DFT results

orthorhombic Pb2OClF(010) on a cubic AlP(110) substrate
functional: r²SCAN+rVV10 with HSE06 band edges
VBO (Pb2OClF − AlP): -1.49 eV
CBO (Pb2OClF − AlP): -0.421 eV